DFT results

Compound; Symmetry; System; Method; Remark; Result
Ag-Sn compound Ag3Sn; Pmmn; D0ₐ-type (b < c < a), uniaxial tensile stress along [100]; DFT-r2SCAN; -; "transverse strain (along [010], at 1% tensile strain) -0.3 %; transverse strain (along [010], at 2.5% tensile strain) -0.7 %; transverse strain (along [010], at 5% tensile strain) -1.3 %; transverse strain (along [010], at 7.5% tensile strain) -1.7 %; transverse strain (along [010], at 8.8% tensile strain) -2.1 %; transverse strain (along [010], at 9.3% tensile strain) -2.2 %"
clean Si(001)-(2×1) with a top layer of As; -; reaction N (adatom) + As (top layer) → N (top layer) + As (adatom) (incorporation of an adatom), surface supercell of 2.36 nm²; r2SCAN+rVV10; not checked against measurements; incorporation energy (negative if favourable) -1.09 eV
Ti-Al compound TiAl; P4/mmm; argon trapped by the titanium vacancy, Ar adjacent to 4 Ti and 8 Al; RPBE on rescaled r2SCAN geometries; "not checked against measurements; run without spin, though r2SCAN would give the crystal moments"; "binding energy of interstitial Ar to the vacancy (positive if they attract, without zero-point energy) 4.14 eV; binding energy of interstitial Ar to the vacancy (positive if they attract, with zero-point energy from r2SCAN) 4.17 eV"
hydroxylated hexagonal La2O3(0001) (10.0 OH/nm²); -; "C atom (in C3H7AlO; bonded to H, O and 2 C) of the adsorbed product of the step O-H* + O-AlMe(OiPr)* → (O)2Al(OiPr)* + CH4 (earlier: AlMe2(OiPr) monomer binds at O-H and loses Me as CH4), adsorption density 0.83 nm⁻²"; r2SCAN ΔSCF on r2SCAN+rVV10 geometries; "not checked against measurements; one of several forms of this termination; the surface is metastable, as it has a lower form; the product may have lower forms; a little less sure, as it converged slowly"; "core-level C 1s binding-energy shift (relative to C bonded to H, O and 2 C in gaseous AlMe2(OiPr)) -1.34 eV; final-state (screening) part of the C 1s shift (relative to C bonded to H, O and 2 C in gaseous AlMe2(OiPr)) -0.89 eV"